Calculated properties

Calculations on intermetallic MnSnPb in Ima2, no. 46 with MACE-MPA-0 (machine-learned potential) yield a formation energy of 0.1 eV/atom.
With hybrid DFT (HSE06), we obtain for the (010) facet of zinc titanium nitride in Pna2_1, no. 33 (6.5 Å film) an ionization potential of 5.0 eV.
With DFT (r2SCAN), we obtain for a (001)-oriented film of intermetallic ScZrBi (about 8 Å thick (on the ordered crystal's own axes), with Hf for the outermost Sc) a density of states within about 0.2 eV of the Fermi level of 1.011 states/eV per atom.
With r2SCAN+SOC, we obtain for a neutral Zn-on-Hg antisite (next to 3 Se and 1 Te) in HgZnSeTe in R3m (32-atom cell, from the pure elements) (remark: doubtful: it includes the strain energy of another functional's geometry) a formation energy of -0.8 eV.
With DFT-PBEsol, we obtain for intermetallic TaMo in C2/m, no. 12 a density of states within about 0.2 eV of the Fermi level of 0.635 states/eV per atom.
With PBE0@PBE, we obtain for a sheet of 6H-PbI2 in P3m1 (2 layers) an ionization potential of 7.2 eV.
With DFT (r2SCAN), we obtain for neutral palladium on the selenium site (Pd_Se) (next to 4 Ni) in palladium nickel selenide PdNi5Se8 in I-4m2, no. 119 (28-atom cell) a density of states within about 0.4 eV of the Fermi level of 0.525 states/eV per atom.
Calculations on the tin silicide Sn11Si in C2, no. 5 with DFT-PBEsol yield a volume of 28 Å³/atom.
With hybrid DFT (HSE06), we obtain for a neutral Ti-on-Ga antisite (site 1 of 2) in TiGa6 in P63/mmc (28-atom cell) (remark: doubtful: the average over energy may be far from the value at the Fermi level itself, and can even change the other way) a density of states within about 0.4 eV of the Fermi level of 0.305 states/eV per atom.
Calculations on a neutral C interstitial in Sc3O in P63/mcm (24-atom cell) with OFR2 yield a density of states within about 0.4 eV of the Fermi level of 1.012 states/eV per atom.
Calculations on intermetallic LaYAg2 in Fm-3m, no. 225 with DFT (r2SCAN) yield a volume of 26 Å³/atom.
With N12, we obtain for Sn substituting for In in Pd2InSb in P-6m2 (1 in 8) a substitution energy of -0.4 eV.
Calculations on oxygen-site nitrogen (N_O) in dolomite-type CaCoC2O6 (1 in 24) with hybrid DFT (HSE06) yield a calculated widest gap near the Fermi level of 2.938 eV, a calculated gap between filled and empty levels of 2.938 eV, a net spin moment of the cell of 13 μB and a largest spin moment on one atom of 2.785 μB.
Calculations on neutral palladium on the tin site (Pd_Sn) (site 2 of 3) in intermetallic Sr2PdCu3Sn4 in P-4m2, no. 115 (30-atom cell) with rVV10 yield a density of states within about 0.4 eV of the Fermi level of 0.445 states/eV per atom.
Calculations on intermetallic Sr2ScPt4Zn3 in P-4m2, no. 115 with HISS yield a density of states within about 0.4 eV of the Fermi level of 0.329 states/eV per atom.
With DFT (r2SCAN), we obtain for the yttrium tin germanide Y3Sn3Ge in Cmcm, no. 63 a volume of 26 Å³/atom.